| crystal | space group | system | functional | remark | result |
|---|---|---|---|---|---|
| RhSi | Pnma | O migration by the interstitial mechanism | RPBE on rescaled r2SCAN geometries | not checked against measurements | migration energy for three-dimensional diffusion excluding zero-point energy 1.38 eV; energy barrier to diffusion in 3D with zero-point vibrational energy from r2SCAN 1.35 eV |
| cubic AlNi | Pm-3m | interstitial fluorine diffusion | r2SCAN meta-GGA | not checked against measurements | migration energy for three-dimensional diffusion excluding zero-point energy 0.35 eV; ZPE-corrected migration barrier for 3D diffusion 0.34 eV |